DFT results

| crystal | space group | system | theory | IP [eV] |
|---|---|---|---|---|
| germanium phosphide | R3̄m, No. 166 | isolated sheet, 4 layers | HISS | 5.43 |